Calculated properties

The Si_Cu-C_i pair in Cu (space group Fm-3m) (supercell of 108 sites, pair distance 4.04 Å, 1 shared host neighbour, C with 6 neighbouring Cu) was studied in r2SCAN, where its change in the relaxation volume on pairing equals -0.2 Å³, its largest displacement of a host atom equals 0.13 Å, its Bader charge of Si equals 0.11 e, its shortest Si-Cu distance equals 2.46 Å, its displacement of Si off the lattice site equals 0.04 Å and its Bader charge of C equals -0.94 e.